DFT (r2SCAN) gives Hf2Ga3Al3 (Pmmm) an imaginary part of the interband dielectric function at 0.5 eV of 82, an imaginary part of the interband dielectric function at 0.75 eV of 55, an imaginary part of the interband dielectric function at 1 eV of 34, an imaginary part of the interband dielectric function at 1.25 eV of 23, an imaginary part of the interband dielectric function at 1.5 eV of 17 and an imaginary part of the interband dielectric function at 2 eV of 13.
DFT (r2SCAN) gives tetragonal ScTaCoRu (P4mm) a L* value of 76, an a* value of -1, a CIELAB yellow-blue coordinate b* of -3 and a chroma (C*_ab) of 3.
r2SCAN+rVV10 gives triclinic C17H15IO2S (P-1) a m_e* at 11° from the (010) plane normal of 4.3 m0, a conduction-band effective mass at 8° from the a axis of 7.7 m0 and an electron effective mass at 5° from c* of 22 m0.
DFT (r2SCAN) predicts that hexagonal Pd2TiIn (P63/mmc) has an enthalpy of formation of -0.56 eV atom⁻¹.
r2SCAN+U gives orthorhombic Ba2Nd2Fe4O11 (Cmmm) a d_NN(Fe–O) of 1.91 angstrom, a d_NN(Nd–O) of 2.56 angstrom and a d_NN(Ba–O) of 2.79 angstrom.
DFT (r2SCAN) predicts that orthorhombic YZrZn10 (Pmmm) has a DOS at the Fermi level of 0.30 per eV per atom.
DFT (r2SCAN) gives orthorhombic Ca2Zn5Ge (Cmcm) a main component V_zz of the EFG tensor at Ge of -4.57 ×10²¹ V/m², an EFG asymmetry parameter η at the Ge site of 0.35, a magnitude of the Ge quadrupole coupling constant of 21.6 MHz and a frequency of the uppermost Ge NQR line of 3.57 MHz.
DFT (r2SCAN) gives orthorhombic CuNiTe3 (Cmc21) a magnitude of the Ni quadrupole coupling constant of 5.76 MHz and a frequency of the uppermost Ni NQR line of 2.97 MHz.